Simulation summary

According to r2SCAN+rVV10, C18H16CdN14O2 (P-1) has a hole mass (at 8° from [111]) of 2.6 m_e, a hole mass (at 20° from [10−1]) of 4.8 m_e and a hole mass (at 20° from [01−1]) of 11 m_e.
At the hybrid DFT (HSE06) level, DyNa4Sc3Te8 (R-3m) (remark: 4f levels left out) shows a theoretical band gap with spin-orbit coupling of 1.18 eV.
According to r2SCAN shifted to the HSE06 gap, Cd2Li2PSb (R3m) has a refractive index at 589 nm (across c) of 3.85 and a refractive index at 589 nm (along c) of 3.65.
According to r2SCAN+rVV10, LaZr4Se8 (R-3m) has a width of hyperbolic range of 0.73 eV and a mean interband ε2 from 800 to 2500 nm of 2.5.
At the DFT (r2SCAN) level, Cu4Ag (Pmmn) shows a mean interband ε2 from 800 to 2500 nm of 9.2.
At the DFT (r2SCAN) level, Ba2O6SbTl (Fm-3m) shows a shear modulus of 66.1 GPa, a Young's modulus of 170 GPa, a Poisson ratio of 0.29, a density of 7.75 g/cm³, a hydrostatic bulk modulus of 134 GPa and a universal anisotropy index of 0.01.
At the DFT (r2SCAN) level, Bi2Ga2Zr5 (Cmce) shows a mean interband ε2 from 800 to 2500 nm of 27.
According to DFT (r2SCAN), MnRhZn (Cm) has a magnetic moment of 0.00 μB/atom.